Computed values

Q: What does r²SCAN give for HgTa2O6 (P42/mnm)?
A: The energy of formation is -2.46 eV per atom.

Task: estimate the GGA-PBE result for orthorhombic HoIrB2 (Pnma, No. 62).
Answer: energy of formation -0.75 eV per atom

Task: estimate the r2SCAN+rVV10 result for monoclinic Rb2K3PuCl8 (C2/m, No. 12).
Answer: energy of formation -2.33 eV per atom

Task: estimate the r²SCAN result for trigonal LiScTe2 (P-3m1, No. 164).
Answer: energy of formation -1.36 eV per atom